r2SCAN+rVV10 predicts that CF3COOH on fluorinated m-HfO2(-111), surface F density 18.3 × 10¹⁴ cm⁻² (molecularly adsorbed at 0.76 per nm²) (remark: the surface is metastable, as it has a lower form; a bond of the surface opens) has a net QTAIM charge of the adsorbate of 0.05 e and an adsorbate-induced shift of the vacuum level of -0.24 eV.
HSE06 on r2SCAN geometries gives an O atom (bonded to 3 In and 1 Zn; 3.07 Å from the defect) at an O vacancy holding two H (charge +2; as one H on metal and a hydroxyl; the missing O was bonded to 2 In and 2 Zn; nearest metals Zn at 1.7 Å, Zn at 1.9 Å, In at 2.9 Å, In at 3.4 Å and Ga at 3.5 Å) in non-crystalline InGaZnO4 formed by cooling at 270 kelvin per picosecond (remark: such values missed their lab check; a learned potential made the glass; includes a lasting rearrangement of the glass) a ¹⁷O C_Q of -2.97 MHz.
rev-vdW-DF2//r2SCAN+rVV10 gives the reaction O-H* + Al(iBu)3 → O-Al(iBu)2* + isobutane (Al(iBu)3 = triisobutylaluminium) on amorphous SiO2 with 4.1 OH per nm² (1.45 nm² cell) (remark: r2SCAN+rVV10 missed its lab check on barriers; one patch of a glass that a learned potential made; the reference surface relaxed to a lower form; the slab has a lower form) a TS energy relative to separated reactants of -0.93 eV.